First-principles data

1. Fe6SnSi in P4/mmm, +3.6% uniaxial strain along [110]: v2-sregTM theoretical bandgap energy 0.00 eV
2. GeSiC in #46, P = 9 GPa: SOGGA theoretical bandgap energy 0.00 eV